First-principles data

CdZn3Se4 (Amm2, No. 38), selenium self-interstitial / r2SCAN+rVV10 with HSE06 band edges / unpaired electrons (charge +1): 1 / unpaired electrons (charge 0): 0.00
zinc-blende aluminum nitride, hydrogen interstitial, in the growth that favours it most / r2SCAN with HSE06 band edges / formation energy with Fermi level in mid gap: 1.83 eV